Computed values

Au4MgSc2La (space group R-3m, #166) by r2SCAN → Vzz(La) -6.21 ×10²¹ V/m², La quadrupolar asymmetry parameter ηQ 0.00, La quadrupolar coupling constant CQ (absolute value) 30.9 MHz, highest nuclear quadrupole resonance frequency of lanthanum 6.63 MHz, Vzz(Sc) 4.31 ×10²¹ V/m², Sc quadrupolar asymmetry parameter ηQ 0.00
GaV3Nb2 (space group P63/mmc, #194) by r2SCAN → Vzz(Nb) -3.04 ×10²¹ V/m², Nb quadrupolar asymmetry parameter ηQ 0.00, Nb quadrupolar coupling constant CQ (absolute value) 23.5 MHz, highest nuclear quadrupole resonance frequency of niobium 3.92 MHz, Vzz(V) 2.82 ×10²¹ V/m², V quadrupolar asymmetry parameter ηQ 0.11
Rb6Au2ICl3 (space group C2/m) by r2SCAN+rVV10 → Vzz(I) -2.69 ×10²¹ V/m², I quadrupolar asymmetry parameter ηQ 0.65, I quadrupolar coupling constant CQ (absolute value) 44.8 MHz, highest nuclear quadrupole resonance frequency of iodine 12.6 MHz
C15H10N2O (space group P-1, #2) by r2SCAN+rVV10 → Vzz(O) 16.6 ×10²¹ V/m², O quadrupolar asymmetry parameter ηQ 0.58, O quadrupolar coupling constant CQ (absolute value) 10.3 MHz, highest nuclear quadrupole resonance frequency of oxygen 2.92 MHz
TaHTeSe (space group R3m, #160) by r2SCAN+rVV10 → Vzz(Ta) -9.01 ×10²¹ V/m², Ta quadrupolar asymmetry parameter ηQ 0.00, Ta quadrupolar coupling constant CQ (absolute value) 691 MHz, highest nuclear quadrupole resonance frequency of tantalum 148 MHz, Vzz(H) -0.64 ×10²¹ V/m², H quadrupolar asymmetry parameter ηQ 0.00
Pt2RhCoLa8 (space group P2/m, #10) by r2SCAN → Vzz(Co) 5.26 ×10²¹ V/m², Co quadrupolar asymmetry parameter ηQ 0.87, Co quadrupolar coupling constant CQ (absolute value) 53.4 MHz, highest nuclear quadrupole resonance frequency of cobalt 10.5 MHz, Vzz(Rh) 11.2 ×10²¹ V/m², Rh quadrupolar asymmetry parameter ηQ 0.64
YGdPBr2 (space group P3m1, #156) by r2SCAN+rVV10 → Vzz(P) 0.39 ×10²¹ V/m², P quadrupolar asymmetry parameter ηQ 0.06
Au8Ag2Y (space group C2/m, #12) by r2SCAN → Vzz(Y) 1.51 ×10²¹ V/m², Y quadrupolar asymmetry parameter ηQ 0.59, Vzz(Ag) -1.55 ×10²¹ V/m², Ag quadrupolar asymmetry parameter ηQ 0.17
Cd(BF4)Br (space group C2/m) by r2SCAN+rVV10 → Vzz(Br) -25.0 ×10²¹ V/m², Br quadrupolar asymmetry parameter ηQ 0.75, Br quadrupolar coupling constant CQ (absolute value) 186 MHz, highest nuclear quadrupole resonance frequency of bromine 102 MHz
SrAgW2O8 (space group P-1) by r2SCAN → Vzz(Ag) -2.50 ×10²¹ V/m², Ag quadrupolar asymmetry parameter ηQ 0.97, Vzz(Sr) 8.72 ×10²¹ V/m², Sr quadrupolar asymmetry parameter ηQ 0.44, Sr quadrupolar coupling constant CQ (absolute value) 64.3 MHz, highest nuclear quadrupole resonance frequency of strontium 10.5 MHz
ZnCuCaSr (space group R3m, #160) by r2SCAN+rVV10 → Vzz(Zn) 5.76 ×10²¹ V/m², Zn quadrupolar asymmetry parameter ηQ 0.00, Zn quadrupolar coupling constant CQ (absolute value) 17.0 MHz, highest nuclear quadrupole resonance frequency of zinc 5.10 MHz
MnY4OSe6 (space group P63mc, #186) by r2SCAN → Vzz(Mn) 0.65 ×10²¹ V/m², Mn quadrupolar asymmetry parameter ηQ 0.03, Mn quadrupolar coupling constant CQ (absolute value) 5.20 MHz, highest nuclear quadrupole resonance frequency of manganese 1.56 MHz, Vzz(O) 0.77 ×10²¹ V/m², O quadrupolar asymmetry parameter ηQ 0.03
Ni7SiAs2P2 (space group I4/mmm, #139) by r2SCAN → Vzz(Si) 0.39 ×10²¹ V/m², Si quadrupolar asymmetry parameter ηQ 0.00, Vzz(As) -2.72 ×10²¹ V/m², As quadrupolar asymmetry parameter ηQ 0.00, As quadrupolar coupling constant CQ (absolute value) 20.4 MHz, highest nuclear quadrupole resonance frequency of arsenic 10.2 MHz
Li4MnGeO6 (space group C2) by r2SCAN+U → Vzz(Mn) 0.71 ×10²¹ V/m², Mn quadrupolar asymmetry parameter ηQ 0.28, Mn quadrupolar coupling constant CQ (absolute value) 5.70 MHz, highest nuclear quadrupole resonance frequency of manganese 1.69 MHz, Vzz(Ge) 0.95 ×10²¹ V/m², Ge quadrupolar asymmetry parameter ηQ 0.44
CuOsCl6 (space group C2/m) by r2SCAN+U+rVV10 → Vzz(Cu) -12.2 ×10²¹ V/m², Cu quadrupolar asymmetry parameter ηQ 0.11, Cu quadrupolar coupling constant CQ (absolute value) 65.1 MHz, highest nuclear quadrupole resonance frequency of copper 32.6 MHz
Rb4MnF6 (space group R-3c) by r2SCAN+U → Vzz(Mn) 0.079 ×10²¹ V/m², Mn quadrupolar asymmetry parameter ηQ 0.00, Mn quadrupolar coupling constant CQ (absolute value) 0.630 MHz, highest nuclear quadrupole resonance frequency of manganese 0.189 MHz, Vzz(F) 3.54 ×10²¹ V/m², F quadrupolar asymmetry parameter ηQ 0.20
ZnMg2 (space group Pnma, #62) by r2SCAN → Vzz(Zn) 2.74 ×10²¹ V/m², Zn quadrupolar asymmetry parameter ηQ 0.57, Zn quadrupolar coupling constant CQ (absolute value) 8.08 MHz, highest nuclear quadrupole resonance frequency of zinc 2.30 MHz
NiRb6Si2O8 (space group P-1, #2) by r2SCAN+U → Vzz(Ni) -22.9 ×10²¹ V/m², Ni quadrupolar asymmetry parameter ηQ 0.05, Ni quadrupolar coupling constant CQ (absolute value) 89.7 MHz, highest nuclear quadrupole resonance frequency of nickel 44.9 MHz, Vzz(Si) 2.99 ×10²¹ V/m², Si quadrupolar asymmetry parameter ηQ 0.27
Ba4PbS5 (space group I4) by r2SCAN+rVV10 → Vzz(Ba) -2.08 ×10²¹ V/m², Ba quadrupolar asymmetry parameter ηQ 0.44, Ba quadrupolar coupling constant CQ (absolute value) 11.9 MHz, highest nuclear quadrupole resonance frequency of barium 6.14 MHz, Vzz(Pb) -18.6 ×10²¹ V/m², Pb quadrupolar asymmetry parameter ηQ 0.00
Sn2AlBa2 (space group C2/m, #12) by r2SCAN → Vzz(Al) -1.14 ×10²¹ V/m², Al quadrupolar asymmetry parameter ηQ 0.48, Al quadrupolar coupling constant CQ (absolute value) 4.06 MHz, highest nuclear quadrupole resonance frequency of aluminum 1.17 MHz
Nb2ZrB6 (space group P6/mmm, #191) by r2SCAN → Vzz(Zr) 3.23 ×10²¹ V/m², Zr quadrupolar asymmetry parameter ηQ 0.00, Zr quadrupolar coupling constant CQ (absolute value) 13.8 MHz, highest nuclear quadrupole resonance frequency of zirconium 4.13 MHz, Vzz(Nb) 5.40 ×10²¹ V/m², Nb quadrupolar asymmetry parameter ηQ 0.00
Mg5SrGe3 (space group Cmcm, #63) by r2SCAN → Vzz(Sr) 4.38 ×10²¹ V/m², Sr quadrupolar asymmetry parameter ηQ 0.32, Sr quadrupolar coupling constant CQ (absolute value) 32.3 MHz, highest nuclear quadrupole resonance frequency of strontium 5.34 MHz
C42H30N2O2 (space group P-1) by r2SCAN+rVV10 → Vzz(O) -17.2 ×10²¹ V/m², O quadrupolar asymmetry parameter ηQ 0.95, O quadrupolar coupling constant CQ (absolute value) 10.7 MHz, highest nuclear quadrupole resonance frequency of oxygen 2.85 MHz, Vzz(N) -10.0 ×10²¹ V/m², N quadrupolar asymmetry parameter ηQ 0.24
Ni4La2LiSi3 (space group P-4m2, #115) by r2SCAN → Vzz(Li) 0.18 ×10²¹ V/m², Li quadrupolar asymmetry parameter ηQ 0.00, Li quadrupolar coupling constant CQ (absolute value) 0.178 MHz, highest nuclear quadrupole resonance frequency of lithium 0.089 MHz, Vzz(La) -10.2 ×10²¹ V/m², La quadrupolar asymmetry parameter ηQ 0.33
CaFeSi (space group P4/nmm) by r2SCAN → Vzz(Si) 0.90 ×10²¹ V/m², Si quadrupolar asymmetry parameter ηQ 0.59
Ni3MnCa2Ge4 (space group P-4m2, #115) by r2SCAN → Vzz(Ca) 1.05 ×10²¹ V/m², Ca quadrupolar asymmetry parameter ηQ 0.36, Ca quadrupolar coupling constant CQ (absolute value) 1.03 MHz, highest nuclear quadrupole resonance frequency of calcium 0.218 MHz, Vzz(Mn) -0.80 ×10²¹ V/m², Mn quadrupolar asymmetry parameter ηQ 0.85
Li3FeCO7P (space group P21/m, #11) by r2SCAN+U → Vzz(Fe) 13.1 ×10²¹ V/m², Fe quadrupolar asymmetry parameter ηQ 0.42, Vzz(C) 3.16 ×10²¹ V/m², C quadrupolar asymmetry parameter ηQ 0.08, Vzz(P) 1.57 ×10²¹ V/m², P quadrupolar asymmetry parameter ηQ 0.84
ZnAu11Sr (space group C2/m, #12) by r2SCAN → Vzz(Zn) -6.45 ×10²¹ V/m², Zn quadrupolar asymmetry parameter ηQ 0.52, Zn quadrupolar coupling constant CQ (absolute value) 19.0 MHz, highest nuclear quadrupole resonance frequency of zinc 5.45 MHz
AuSn2Sb (space group R3m) by r2SCAN+rVV10 → Vzz(Sb) 12.9 ×10²¹ V/m², Sb quadrupolar asymmetry parameter ηQ 0.00, Sb quadrupolar coupling constant CQ (absolute value) 170 MHz, highest nuclear quadrupole resonance frequency of antimony 50.9 MHz
Tl2TeO2F4 (space group C2/m) by r2SCAN+rVV10 → Vzz(Tl) -5.14 ×10²¹ V/m², Tl quadrupolar asymmetry parameter ηQ 0.90, Vzz(Te) -47.2 ×10²¹ V/m², Te quadrupolar asymmetry parameter ηQ 0.02, Vzz(O) 16.9 ×10²¹ V/m², O quadrupolar asymmetry parameter ηQ 0.03
AgPt4La2Ge3 (space group P-4m2, #115) by r2SCAN → Vzz(La) -3.64 ×10²¹ V/m², La quadrupolar asymmetry parameter ηQ 0.88, La quadrupolar coupling constant CQ (absolute value) 18.1 MHz, highest nuclear quadrupole resonance frequency of lanthanum 3.56 MHz, Vzz(Ag) 5.97 ×10²¹ V/m², Ag quadrupolar asymmetry parameter ηQ 0.00
USr3O6 (space group P21/c, #14) by r2SCAN → Vzz(U) 15.2 ×10²¹ V/m², U quadrupolar asymmetry parameter ηQ 0.60